First-principles data

We ran r2SCAN, harmonic on La17ScZn17GeSi18 in #25 (element: Sc) and found that its r2SCAN rms vibrational amplitude of Sc per Cartesian direction at 298 K is 0.121 angstrom.